First-principles data

Formula & Symmetry & Case & Functional & Remark & Result \\
\hline
Cu$_3$PSe$_2$S$_2$(110) surface & No. 31 & terminated by Cu over Se, from the bulk band edges & HSE06 & - & electron affinity 3.68 eV \\
Cs2RbBiF6 & Fm-3m & (100) surface, ending in F over 2 Cs, from the bulk band edges & HSE06 & - & ionization potential 6.33 eV \\
Zn$_3$(AsO$_4$)$_2$ (zinc orthoarsenate) & No. 14 & native As interstitial & HSE06 & further charges may be stable & transition level above valence band (+3/+1) 3.11 eV; transition level below conduction band (+3/+1) 1.27 eV; transition level above valence band (+1/0) 4.33 eV; transition level below conduction band (+1/0) 0.05 eV \\
Ba$_3$AlB$_3$O$_9$ & No. 148 & B-on-Al antisite & DD-RSH-CAM & - & transition level above valence band (-3/-4) 8.02 eV; transition level below conduction band (-3/-4) 0.25 eV \\
AgCuCdSiS4 & I-4 & S vacancy & r2SCAN with HSE06 band edges & - & zero phonon line (electron capture at charge +2) 1.38 eV; relaxation energy (electron capture at charge +2) 1.12 eV; mean phonon energy (electron capture at charge +2) 19 meV; lower bound on the Huang Rhys factor (electron capture at charge +2) 58.8; classical barrier to nonradiative capture (electron capture at charge +2) 0.02 eV \\
In$_{5.333}$Sc$_{0.667}$WO$_{12}$ & No. 148 & random solid solution & r2SCAN & - & formation energy -2.12 eV/atom \\
clathrate-II Na$_2$CsSi$_{17}$(100) surface & - & terminated by a half-occupied layer of Na over 2 Si & r2SCAN & - & tensile surface stress averaged over directions -0.2 N/m \\
SnAlRu$_2$(100) surface & No. 225 & terminated by 2 Ru over AlSn and, on the other side, terminated by AlSn over 2 Ru & r2SCAN & - & mean surface energy 2.63 J/m²; mean tensile surface stress averaged over directions 1.2 N/m \\
RuAgO$_4$(001) surface & No. 88 & terminated by 2 O over AgRu, pattern: 1 of 2 that end so & r2SCAN & - & outer atoms move out from slab middle (O) 0.08 Å \\
barytocalcite barium calcium carbonate & - & substitutional Tb impurity at the Ca site & r2SCAN with HSE06 band edges & - & zero phonon line (hole capture at charge -1) 4.77 eV; relaxation energy (hole capture at charge -1) 1.83 eV; mean phonon energy (hole capture at charge -1) 95 meV; classical barrier to nonradiative capture (hole capture at charge -1) 1.18 eV; emission peak if radiative (hole capture at charge -1) 2.94 eV; emission width at 300 K (hole capture at charge -1) 1.01 eV \\
InZr4N3 & P63/mmc & - & r2SCAN & - & nearest neighbours (Zr–N) 2.27 Å; nearest neighbours (In–Zr) 3.12 Å \\
GeIrS$_3$ & No. 11 & - & r2SCAN+rVV10 & - & exfoliation energy 21.1 meV/Å²; exfoliation energy 46 meV/atom; exfoliation energy from a better stacking 23.9 meV/Å²; layer states at Fermi level 0.18 per eV per atom; layer band overlap 0.52 eV \\
C10H12CdN4O4 & P-1 & (101) surface, ending in H over H (out of CH), CN, C, C2ON2H3 (out of C2O2N2H4) and C, from the bulk band edges & r2SCAN+rVV10 & - & ionization potential 6.71 eV \\
Ni$_6$YSi$_6$(101) surface & No. 117 & terminated by a half-occupied layer of Y over NiSi$_2$ & r2SCAN & - & work function 4.34 eV \\
Ag2BeGeS4 & I-4, #82 & Al substitutional on Be (Al_{Be}) & r2SCAN with HSE06 band edges & - & unpaired electrons (charge +1) 0.00; unpaired electrons (charge 0) 1; unpaired electrons (charge -1) 0.00 \\
SnSO$_4$ (stannous sulfate) & No. 62 & (001) slab, terminated by 2 O over Sn and S, from the bulk band edges & HSE06 & - & electron affinity 2.23 eV \\